First-principles data

Task: estimate the r2SCAN with spin-orbit coupling result for Ag₂HgSiTe₂S₂ in C2.
Answer: CB-edge spin splitting Δ_c from r2SCAN 0.000 meV, CBM k-linear spin-splitting strength (r2SCAN+SOC) 0.16 eV Å, relative weight of the Rashba component in the r2SCAN conduction-band-edge spin texture 58 %, proportion of conduction band edge spin polarization along one axis, r2SCAN meta-GGA 84 %, overall weight of one spin axis in the CB-edge spin texture with the r2SCAN meta-GGA 84 % and ΔE_valley (VBM, r2SCAN) 0.000 meV

Q: What does r2SCAN with spin-orbit coupling give for Cu3PSe2S2 in Pmn21?
A: The CB-edge spin splitting Δ_c from r2SCAN is 0.000 meV, the CBM k-linear spin-splitting strength (r2SCAN+SOC) is 0.10 eV Å, the relative weight of the Rashba component in the r2SCAN conduction-band-edge spin texture is 96 %, the proportion of conduction band edge spin polarization along one axis, r2SCAN meta-GGA is 70 %, the overall weight of one spin axis in the CB-edge spin texture with the r2SCAN meta-GGA is 70 % and the ΔE_valley (VBM, r2SCAN) is 0.000 meV.

Task: estimate the r2SCAN with spin-orbit coupling result for Cu3In2GaSe6 in C2.
Answer: CB-edge spin splitting Δ_c from r2SCAN 0.000 meV, CBM k-linear spin-splitting strength (r2SCAN+SOC) 0.20 eV Å, relative weight of the Rashba component in the r2SCAN conduction-band-edge spin texture 0.00 %, proportion of conduction band edge spin polarization along one axis, r2SCAN meta-GGA 52 %, overall weight of one spin axis in the CB-edge spin texture with the r2SCAN meta-GGA 52 % and ΔE_valley (VBM, r2SCAN) 0.000 meV

Q: What does r2SCAN with spin-orbit coupling give for ReGa₂₆As₂₇ in F-43m?
A: The CB-edge spin splitting Δ_c from r2SCAN is 7 meV, the CBM k-linear spin-splitting strength (r2SCAN+SOC) is 0.33 eV Å, the relative weight of the Rashba component in the r2SCAN conduction-band-edge spin texture is 100 %, the proportion of conduction band edge spin polarization along one axis, r2SCAN meta-GGA is 50 %, the overall weight of one spin axis in the CB-edge spin texture with the r2SCAN meta-GGA is 33 % and the ΔE_valley (VBM, r2SCAN) is 0.000 meV.